Calculated properties

## FePt3Ni2 (space group P2/m, #10), (001) biaxial strain, ε = -1.6%
DFT-PBEsol results
calculated band gap: 0.0 eV

## Ta3NbC4 (space group C2/m), +1% uniaxial strain along [001]
PW91 results
calculated band gap: 0.0 eV

## NbWTe4, free-standing 2D crystal, in-plane uniaxial ε = +3%, ⊥ shortest lattice translation
PW91 results
calculated band gap: 0.0 eV

## InGaAl3P5 (space group Imm2)
revPBE+D3(BJ) results
calculated band gap: 1.5 eV

## rock-salt zinc monoxide
DFT (r2SCAN) results
calculated band gap: 1.3 eV
experiment: ZnO (phase not stated): band gap = 3.4 eV (Zn-excess phosphor)

## h-BN (space group P63/mmc), at 4.5 GPa
GW (G₀W₀@PBE) results
calculated band gap: 4.6 eV
experiment: BN (hexagonal, P63/mmc) at ambient pressure: band gap = 6.4 eV (approximate)

## CrS2 (chromium disulfide) (space group P-3m1, #164), +2.4% [1-100] uniaxial strain, lateral dimensions fixed
rev-vdW-DF2 results
calculated band gap: 0.0 eV

## ScCu2InO4 (space group P-3m1, #164), +2% [1-100] uniaxial strain
hybrid DFT (HSE06) results
calculated band gap: 1.9 eV

## zinc-blende InP (space group F-43m)
GW (G₀W₀@LDA) results
calculated band gap: 1.2 eV
experiment: band gap = 1.35 eV (cubic (-43m))

## AlWN2 (space group P-6m2, #187)
DFT (LDA) results
calculated band gap: 0.0 eV

## SnGeSi2O8 (space group P1, #1), (001) biaxial strain, ε = -3%
GLLB-SC results
calculated band gap: 6.2 eV

## P-aurous bromide
rev-vdW-DF2 results
calculated band gap: 1.2 eV

## β-tritin tetranitride, (0001) biaxial strain, ε = +3%
LDA (VWN) results
calculated band gap: 0.0 eV
experiment: unstrained Sn3N4 (γ, spinel, Fd-3m): band gap = 1.55 eV

## CoPd (space group P-6m2, #187), with the lattice vectors of CoCu
DFT-PBE results
calculated band gap: 0.0 eV
experiment: unstrained Pd0.5Co0.5 (alloy): band gap = 0 eV (metallic, no gap)

## LiLaAg2 (space group P4/mmm, #123), +1.6% [110] uniaxial strain
LDA (VWN) results
calculated band gap: 0.0 eV

## Ca2ZrTiO6 (space group P4mm, #99)
GW (G₀W₀@PBEsol) results
calculated band gap: 5.1 eV

## TiNiGeSi (space group Pmn21)
DFT-PBE results
calculated band gap: 0.0 eV

## ZrHf3O8 (space group Cmmm), on the lattice of ZrTi3O8
HSE03 results
calculated band gap: 5.7 eV

## wurtzite gallium mononitride, +1.5% (0001) biaxial strain, out-of-plane dimension fixed
HSE06@PBE results
calculated band gap: 3.0 eV
experiment: unstrained GaN (P63mc): band gap = 3.36 eV (bulk)

## Nb2Ti6Si7Ge (space group Pmmm), +0.75% shear strain between [100] and [010]
DFT-PBEsol results
calculated band gap: 0.0 eV

## orthorhombic germanium(II) sulfide (space group Pnma, #62)
rVV10 results
calculated band gap: 1.3 eV
experiment: band gap = 1.65 eV

## CuO (copper monoxide) (space group P42/mmc, #131)
DFT-PBEsol results
calculated band gap: 0.0 eV

## VW2NbS8 (space group Pmm2), +1.6% biaxial strain in the (010) plane
optB88-vdW results
calculated band gap: 0.0 eV

## InGaBi2 (space group R3m, #160), with the lattice vectors of InGaSb2
r2SCAN+D3(BJ) results
calculated band gap: 0.0 eV